Calculations on Ti<sub>2</sub>Ru (space group P4/mmm) with AM05 yield a density of states N(E) averaged over approximately E<sub>F</sub> ± 0.4 eV of 0.841 states/eV per atom.
Calculations on a nanosheet of alpha-TiCl<sub>3</sub> (space group R-3) (2 layers) with r2SCAN+rVV10 yield an E<sub>vac</sub> − E<sub>VBM</sub> of 5.62 eV.
Calculations on Sr<sub>3</sub>PtGa<sub>3</sub>Ge<sub>2</sub> (space group P-62m) with HSE12s yield a calculated E<sub>g</sub> of 0.00 eV.
Calculations on Fe<sub>3</sub>CoNi<sub>12</sub> (space group Amm2) with DFT-r2SCAN yield a calculated E<sub>g</sub> of 0.00 eV.
Calculations on Ge<sub>3</sub>Si<sub>2</sub>C (space group I-4m2) with DFT-r2SCAN yield a cell length a of 3.696 Å and a unit-cell parameter c of 15.82 Å.
Calculations on SrCaPtAl (space group R3m) with DFT-PBEsol yield a density of states N(E) averaged over approximately E<sub>F</sub> ± 0.4 eV of 0.777 states/eV per atom.
Calculations on tellurium on the scandium site in Sc<sub>4</sub>C<sub>3</sub> (space group I-43d) (1 in 16) with SevenNet-0 (machine-learned potential) yield a substitution energy E<sub>sub</sub> of 2.43 eV.
With DFT-PBEsol, we obtain for N substituting for O (next to 3 Co and 1 Cu) in Cu2CoCrO4 (space group C2/m) (1 in 16) a cell length a of 4.885 Å, a b-axis length of 2.885 Å, a unit-cell parameter c of 11.37 Å, a mean dopant–neighbour distance over the 4 closest atoms of 1.843 Å and a relative change in mean atomic volume of -0.131 %.